r2SCAN with HSE06 band edges gives Zn3W/Al2O3 (remark: a learned potential made the glass; doubtful) a hole Schottky barrier of 4.457 eV. r2SCAN+rVV10 gives a vacancy-ordered double perovskite Cs2ZrCl6(110)/tetragonal GeO2(100) junction a work per unit area to separate the interface into two free surfaces of 0.12 J/m^2, a shortest nearest-neighbor distance across the interface of 3.11 Å and a dipole potential step across the interface of -0.01 eV. r2SCAN+rVV10 gives Pt3Sn(111)/1L ZrNCl an unrelaxed work of adhesion of 0.325 J/m^2, a sheet-to-surface distance of 3.50 Å, a work function Φ of the contact of 5.165 eV and a vacuum level shift on adding the 2D layer of -0.263 eV. r2SCAN+rVV10 gives a tetragonal KAgO(211)/triclinic CaGe2O5(10-1) junction a work per unit area to separate the interface into two free surfaces of 0.88 J/m^2, a shortest nearest-neighbor distance across the interface of 1.72 Å and a dipole potential step across the interface of -3.76 eV.